Calculated properties

At the HSE06 on r²SCAN geometries level, an O atom (neighbours Ga at 1.83 Å (which has 3 O), Ga at 1.84 Å (4 O), Zn at 2.03 Å (4 O); 3.08 Å from the defect) at an O vacancy holding one H (charge 0; as H on metal; the missing O was bonded to 1 In, 1 Ga and 1 Zn; nearest metals In at 1.5 Å, Ga at 1.8 Å, Zn at 2.2 Å, Zn at 3.4 Å and Zn at 3.5 Å) in amorphous InGaZnO4 of low density (5.24 g/cm³) (remark: a learned potential made the glass; this form is never the stable one in HSE06) shows a N_s↑ − N_s↓ in the atom's PAW sphere of 0.009 electrons and a p-orbital spin population in the atom's PAW sphere of 0.050 electrons.